Within RPBE//rev-vdW-DF2, the reaction HN(CH3)2* → N(CH3)2* + H* on Al-terminated D023-ZrAl3(110) (remark: not checked against measurements) is found to have a reaction energy E<sub>rxn</sub>, non-interacting separate adsorbates of -0.47 eV.
An O atom (neighbours Ga at 1.96 Å (which has 5 O), In at 2.17 Å (5 O), In at 2.19 Å (5 O), In at 2.37 Å (6 O); 2.93 Å from the defect) at interstitial H (charge -1; as H on metal; nearest metals In at 1.7 Å, Ga at 2.7 Å, In at 2.8 Å, Ga at 2.8 Å and Ga at 3.4 Å) in amorphous In-Ga mixed oxide with a molar In-to-Ga ratio of 1:1 was studied in DFT (r2SCAN) (remark: not checked against measurements; a learned potential made the glass; usually not the lowest form at this charge; without the cell's charged background, about 0.2 eV higher per unit of positive charge; with the core hole its sign may differ), where its initial-state contribution to the O 1s binding energy shift from the average over O atoms in the defect-free film equals 0.04 eV and its defect-induced initial-state shift in the O 1s binding energy of the same atom equals 0.28 eV.
Within ωB97M-V//r²SCAN+rVV10, the reaction Ge(HCOO)4* + 4 H* (on O) → Ge vacancy holding 4 H + Ge(HCOO)4(g) at a top Ge atom (originally bonded to 5 O) on bare rutile GeO2(110) (1.43 nm² cell) (remark: not checked against measurements; a state may be metastable; sensitive to the slab's thickness) is found to have an energy required for desorption of the etch product of 2.83 eV.
An I atom (in I3Si; bonded to Si; one of 3 alike) of the adsorbed product of the step N-H* + SiI4 → N-SiI3* + HI on Si<sub>3</sub>N<sub>4</sub>(0001) (β phase, NH<sub>2</sub>: 6.0 nm⁻², NH: 6.0 nm⁻²) (adsorbed at an areal density of 0.67/nm²) was studied in r²SCAN on r²SCAN+rVV10 geometries (remark: the product may have lower forms), where its Q<sub>Bader</sub> of I (ground state) equals -0.54 e, its Bader charge on I in the core-hole state, including the charge of the hole equals 0.10 e, its core-hole-induced increase in the adsorbate's Bader electron count (overestimates CT) equals 0.17 and its max–min spread in initial-state I 3d5/2 chemical shifts among like atoms equals 0.26 eV.
The ligand transfer F* + Ga(CH3)3 → CH3* + GaF(CH3)2, which hands CH3 to a top Al atom (originally bonded to 2 O and 2 F) on F-terminated α-Al<sub>2</sub>O<sub>3</sub>(0001) (10.2 F/nm²) (periodic surface cell, 1.37 nm² in area) was studied in ωB97M-V//r²SCAN+rVV10 (remark: not checked against measurements; the starting site has a lower form), where its net reaction energy including product desorption, relative to the separated reactants equals 0.31 eV.
Within DFT-PBEsol, the band of the O-H stretch of OH bonded to Ga (one mode per cell) at the reacting site before the step O-H* + SiMe3(NMe2) → O-SiMe3* + HNMe2 on InGaZnO<sub>4</sub> (amorphous, surface OH: 6.9 nm⁻²) (computational cell 1.2 nm² in area) (remark: such values missed their lab check in r2SCAN+rVV10; one small patch, and a learned potential made the glass) is found to have a vibrational frequency in the harmonic approximation of 3717 1/cm.
Within G0W0@ωB97X-D3(BJ)//ωB97X-D3(BJ), gaseous RhHCl2 (name: dichlorohydridorhodium) (remark: not checked against measurements; a ground state's spin is unsure) is found to have a binding energy of occupied level 7, counted from the highest, with levels of like energy grouped of 12.3 eV, a binding energy of occupied level 8, counted from the highest, with levels of like energy grouped of 12.3 eV, a binding energy of occupied level 9, counted from the highest, with levels of like energy grouped of 12.5 eV, a binding energy of occupied level 10, counted from the highest, with levels of like energy grouped of 12.5 eV, a binding energy of occupied level 11, counted from the highest, with levels of like energy grouped of 12.9 eV and a binding energy of occupied level 12, counted from the highest, with levels of like energy grouped of 14.0 eV.
Within HSE06 on r²SCAN geometries, an In atom (bonded to 6 O at 2.04 to 2.41 Å) in amorphous 5:1:3 indium-gallium-zinc oxide (defect-free quenched configuration #5) (remark: such values missed their lab check, which had only other elements; a learned potential made the glass) is found to have a ¹¹⁵In C_Q of 306 MHz.
Within r²SCAN+rVV10, the reaction O-WF5* + MeOH → O-WF4(OMe)* + HF (co-reactant's ligand exchange; following O-H* + WF6 → O-WF5* + HF; the grafted W is bonded to one O of the surface) on α-cristobalite SiO<sub>2</sub>(101) surface with 4.9 single silanol groups/nm² (simulation box cross-sectional area: 1.63 nm2) is found to have a slab HOMO energy vs. vacuum before reaction of -8.51 eV, a pre-reaction slab LUMO (vs. vacuum) of -5.16 eV and a transition-state shift in the cell's outward dipole with respect to the surface before the reaction step of -0.22 e Å.
the aqueous cleavage of the Si-N bond of Si(OH)3-N(SiH3)2 (a cluster model of silicon nitride) by water (helped by acetic acid) (3 further explicit waters, etchant at 1 mol/L, associative path) was studied in LC-ωPBE-D3(BJ)/SMD//B3LYP-D4 (remark: this method missed its lab check; the change with temperature is unreliable; ωB97M-V's Si-N barriers are far below those from measured etch rates), where its log10 of the per-bond transition state theory rate in s⁻¹ at 80 °C in 1 M etchant equals -0.5.
SiHBr<sub>2</sub>* dissociation to SiHBr* and Br* on Mo/Si-terminated t-MoSi<sub>2</sub>(110) was studied in harmonic transition-state theory on r²SCAN+rVV10//rev-vdW-DF2 (remark: the same calculation in rev-vdW-DF2 missed its lab check on barriers; the saddle has no imaginary mode on a rigid slab; the saddle is mainly another motion than the bond's breaking), where its decadic logarithm of the forward rate coefficient in s⁻¹ at 200 °C equals 9.9, its decadic logarithm of the forward rate coefficient in s⁻¹ at 300 °C equals 10.5, its decadic logarithm of the forward rate coefficient in s⁻¹ at 400 °C equals 10.8 and its log10 of the backward rate constant in site⁻¹ s⁻¹ at 300 °C and unit coverages equals 7.9.
Within optB86b-vdW on r²SCAN geometries, Li<sub>Pt</sub> in Al2 Pt1 [Fm-3m] (remark: not checked against measurements) is found to have a defect formation energy of dissolved Li, chemical potentials fixed by bulk Li and bulk Pt of 3.38 eV.
a lone Al adatom on 3% biaxially compressed Ir(111) was studied in DFT-PBEsol (remark: not checked against measurements), where its ΔE<sub>hop</sub>, easy direction equals 0.170 eV.
A Zr atom (in C7H12NZr; bonded to H, N and 5 C, and to 2 O of the surface) of the adsorbed product of the step O-Zr(C5H5)(NMe2)2* → O-ZrH(C5H5)(NMe2)* + MeN=CH2 (earlier: ZrCp(NMe2)3 binds at O-H and loses NMe2 as HNMe2) on (-111)-oriented monoclinic ZrO<sub>2</sub> after surface hydroxylation (4.5 × 10¹⁴ OH/cm² in bridging sites) (adsorbed at an areal density of 0.75/nm²) was studied in r²SCAN+rVV10 (remark: the product may have lower forms), where its vertical distance above the highest heavy atom of the adsorbate-free surface equals 1.1 Å.
the aqueous cleavage of the Al-P bond of Al(OH)2(H2O)-PH2 (a cluster model of AlP) by OH⁻ (3 further explicit waters, etchant at 1 mol/L, hydrolysis) was studied in DLPNO-CCSD(T)/CBS//B3LYP-D4 plus ωB97M-V/SMD solvation (remark: this method missed its lab check; the metal has fewer neighbors than in many solids, so may react far more easily than its film; the metal may hold too few waters; ωB97M-V's barriers on metals are below measured ones), where its Gibbs free energy barrier at 25 °C (largest rise from the reactants or any preceding minimum) equals 35.7 kJ mol⁻¹ and its log10 of the per-bond transition state theory rate in s⁻¹ at 25 °C in 1 M etchant equals 6.5.
An O atom (bonded to 3 Ga at 1.83 to 1.95 Å) in amorphous In-Ga mixed oxide with a molar In-to-Ga ratio of 1:5 (defect-free quenched configuration #3) was studied in DFT (r2SCAN) (remark: such values missed their lab check; a learned potential made the glass), where its nuclear quadrupole coupling constant C_Q of ¹⁷O equals 5.44 MHz and its asymmetry η<sub>Q</sub> of the quadrupole coupling tensor equals 0.04.
Within RPBE on r²SCAN+rVV10 geometries, a (001)-oriented SrRuO<sub>3</sub>/P4mm-PbTiO<sub>3</sub>/SrRuO<sub>3</sub> heterostructure with RuO<sub>2</sub>-terminated electrodes under short-circuit boundary conditions (17 cation monolayers, PbO terminal planes, cubic perovskite SrRuO<sub>3</sub> electrodes strained in-plane to the film, atomically sharp single-domain model, top-interface terminal cations all replaced by Ca, polarization directed toward the top interface) (remark: not checked against measurements; sensitive to spin; a band edge is near the Fermi level in r2SCAN+rVV10, so carriers may spill into the film; a band edge is near the Fermi level in r2SCAN+rVV10, so carriers may spill into the film in the reference capacitor) is found to have an n-type Schottky barrier shift at the top interface with respect to the stoichiometric case of 0.00 eV.
rock salt Al0.75Sc0.25N with P on 2.08% of the anion sites (cell and ions relaxed to zero stress, single Al<sub>36</sub>Sc<sub>12</sub>PN<sub>47</sub> SQS cell) was studied in r²SCAN+rVV10, where its effective coordination number around P equals 5.9 and its mean interatomic distance from P to its bonded neighbors equals 2.272 Å.
Si<sub>i</sub> in rhombohedral perovskite LaAlO<sub>3</sub> was studied in DD-RSH-CAM (remark: r2SCAN misplaces the host's 4f levels; a lower state may be missing; a charge may not be stable; the host's gap may be too wide; this method missed its lab check), where its transition level ε(2+/+) measured from the VBM equals 5.10 eV, its transition level ε(2+/+) measured down from the CBM equals 1.32 eV, its transition level ε(+/0) measured from the VBM equals 5.17 eV and its transition level ε(+/0) measured down from the CBM equals 1.25 eV.
Within DFT (r2SCAN), polar o-HfO<sub>2</sub> with 6.25% of the cations replaced by Y and 1.56% of the O sites left vacant as compensation (Hf<sub>30</sub>Y<sub>2</sub>O<sub>63</sub> SQS (one configuration), (111) film strained biaxially by -1%, collective polarization reversal with role reversal of polar and spacer layers) (remark: the same calculation in r2SCAN+rVV10 missed its lab check; real films switch at far lower fields) is found to have an intrinsic coercive field from the maximum slope of the switching path, forward of 14.1 MV/cm and an intrinsic coercive field from max. dE/dP along the path, backward switching of 11.4 MV/cm.
tellurium-doped GaAlAs<sub>2</sub> (P-4m2) with [Te_As] = 1.4×10²¹ cm⁻³ (6.25% of that sublattice) (ordered alloy, periodic dopants in charge state q = 0, undoped lattice parameters from r2SCAN, w/o SOC) was studied in TASK on r²SCAN geometries (remark: not checked against measurements), where its Γ-valley energy relative to the conduction band minimum in the undoped host equals 0.159 eV, its doping-induced change in the conduction valley offset E<sub>Γ</sub> − E<sub>c</sub> equals -0.067 eV, its height of the conduction valley at 0.94 of the Γ-to-M distance above the conduction band minimum in the pristine host equals 0.352 eV and its doping-induced change in the energy of the conduction valley at 0.94 of the way along Γ→M relative to the CBM equals -0.048 eV.
Within rev-vdW-DF2//r²SCAN+rVV10, SiMe3Cl adsorbed on fluorinated hexagonal La2O3(0001), with 15.0 F per nm² (associative (non-dissociative) adsorption at 0.83 nm⁻²) (remark: not checked against measurements; one of several forms of this termination; the surface is metastable, as it has a lower form) is found to have an adsorption energy, negative when adsorption is favourable of -0.58 eV.
Within DFT (r2SCAN), an O atom (bonded to 1 In and 2 Ga at 1.85 to 2.11 Å) in amorphous 2:3:1 indium-gallium-zinc oxide (defect-free quenched configuration #5) (remark: such values missed their lab check; a learned potential made the glass) is found to have a nuclear quadrupole coupling constant C_Q of ¹⁷O of -2.81 MHz and an asymmetry η<sub>Q</sub> of the quadrupole coupling tensor of 0.88.
Within PBEsol ΔSCF on HSE06 geometries, an As atom (bonded to 1 O at 1.79 Å, 1 Ga at 2.56 Å and 1 In at 2.70 Å; bonded to the added O; 0.9 Å into the In0.5Ga0.5As from the interface) at an As dangling bond (backed by one As, one Ga and one In) with O in place of the As (charge 0; 1.5 Å into the In0.5Ga0.5As from the interface) in a stack of Al2O3 on As-terminated In0.5Ga0.5As(001) (remark: atoms' shifts narrowly missed their lab check; one small model of the interface; the alloy is an ordered stand-in) is found to have an As 3d binding energy shift referenced to the average in the interior of defect-free In<sub>0.5</sub>Ga<sub>0.5</sub>As of 0.37 eV, an As 3d initial-state shift with respect to the average binding energy in the interior of the In<sub>0.5</sub>Ga<sub>0.5</sub>As without the defect of 0.27 eV and a core-hole screening term in the arsenic 3d photoemission shift from the mean line inside the In<sub>0.5</sub>Ga<sub>0.5</sub>As before the defect is introduced of 0.10 eV.
A Sn<sub>In</sub>-C<sub>As</sub> pair in CuAu-I ordered In<sub>0.5</sub>Ga<sub>0.5</sub>As [P-4m2] (ordered alloy, lowest-energy configuration for each charge state) was studied in DD-r²SCAN (remark: not checked against measurements), where its relaxation volume in charge state 0 equals -28.9 Å³, its strain derivative of the formation energy in charge state 0 under tensile biaxial strain in the (001) plane equals 112 meV/%, its min. dE_f/dε over orientations (uniaxial stress ∥ [100], tetragonal cell, tensile ε > 0, q = 0) equals 46 meV/% and its maximum strain derivative of the defect formation energy over orientations, uniaxial tension along [100] of the tetragonal cell, charge state 0 equals 64 meV/%.
bulk InP (F-43m) in which Ca substitutes for 6.25% of the In (N_Ca = 1.2×10²¹ cm⁻³) (ordered neutral dopants, r2SCAN+rVV10 lattice parameters of the pristine host, spin-orbit coupling neglected) was studied in DFT (r2SCAN) (remark: not checked against measurements), where its valence band maximum relative to the Fermi level equals 0.206 eV and its E<sub>C</sub> − E<sub>F</sub> equals 1.445 eV.
A Cl atom (bonded to Mo, and to Ge of the surface; one of 4 alike) of intact adsorbed MoOCl4 on adsorbate-free Ge(100) with buckled Ge-Ge dimers in a p(2×2) arrangement (adsorbed at an areal density of 0.78/nm²) was studied in r²SCAN ΔSCF on r²SCAN+rVV10 geometries (remark: not checked against measurements; at best metastable, as a reacted form is lower), where its Cl 2p3/2 XPS chemical shift referenced to the Cl atom bonded to Mo in the free MoOCl<sub>4</sub> molecule equals -1.85 eV, its initial-state contribution to the Cl 2p3/2 core-level shift relative to Cl bonded to Mo in gas-phase MoOCl<sub>4</sub> equals -0.13 eV and its final-state contribution to the Cl 2p3/2 core-level shift relative to Cl bonded to Mo in gas-phase MoOCl<sub>4</sub> equals -1.72 eV.
Within r²SCAN on r²SCAN+rVV10 geometries, a surface O atom (bonded to 2 Sn, and to Zn of the adsorbate; 0.7 Å below the adsorbate-free surface's top heavy atom; one of 2 alike) beside the adsorbed product of the step O-H* + O-ZnEt* → (O)2Zn* + C2H6 (earlier: ZnEt2 binds at O-H and loses Et as C2H6) on hydroxylated rutile SnO<sub>2</sub>(110) with surface densities of 4.7 terminal and 4.7 bridging OH per nm² (adsorbed at an areal density of 0.78/nm²) (remark: the product may have lower forms) is found to have a Q<sub>Bader</sub> of O (ground state) of -1.26 e and a Bader charge on O in the core-hole state, including the charge of the hole of -0.78 e.
An N atom (bonded to 6 Ti at 2.07 to 2.12 Å; 3.0 Å from the defect's centre; 2.1 Å into the electrode from the electrode's outer plane against the amorphous HfO2) at an N vacancy (4.2 Å into the electrode from the electrode's outer plane against the amorphous HfO2) in a stack of amorphous HfO2 and amorphous SiO2 between TiN(001) electrodes with 1.7 more O per nm² was studied in DFT (r2SCAN) (remark: one small model of the interface; the stack has a lower, rebuilt form), where its topological (Bader) charge of N in the ground state equals -1.88 e.
one V atom on unsupported 1T-PtSe<sub>2</sub> monolayer with one missing Pt atom (at the transition state for crossing the sheet) was studied in r²SCAN+rVV10 (remark: the top is a crossing of two electronic states), where its height above the mid-plane of the sheet equals 2.56 Å, its q<sub>Bader</sub>(V) equals 1.15 e, its Hirshfeld spin moment of V equals 2.59 μ_B, its total spin moment M<sub>tot</sub> equals 1 μ_B, its closest V–Se distance equals 2.37 Å and its closest V–Pt distance equals 2.69 Å.
Within DD-r²SCAN, a Cl<sub>O</sub>-Be<sub>Ga</sub> pair in β-Ga<sub>2</sub>O<sub>3</sub> [C2/m] (global-minimum configuration found for each charge state) (remark: the supercell may bias an open shell's anisotropy; not checked against measurements) is found to have a lowest eigenvalue of the elastic dipole tensor in charge state +1, with the Fermi level at the VBM (positive for lattice expansion) of 2.0 eV, an intermediate principal value of the force dipole tensor (elastic dipole, positive for dilation of the crystal) in the +1 charge state, E<sub>F</sub> at the valence band top of 4.0 eV and a highest principal component of the elastic dipole tensor, P<sub>max</sub> (charge state +1, Fermi level at the valence band maximum, positive for expansion of the host) of 8.6 eV.
the Cu_Ni substitutional defect at the (101) twin boundary of MnP-type NiSi (boundary loaded with 0.99 solute atoms per nm²) was studied in r²SCAN + Landauer transport (remark: this method missed its lab check on pure metals' clean boundaries; a lower structure may exist; may not be converged), where its segregation-induced change in GB specific resistance equals -0.35 fΩ m², its areal resistance equals 1.32 fΩ m², its average reflection probability R equals 45.2 % and its specific Landauer conductance (per unit area) equals 0.3420 ×10¹⁵ S/m².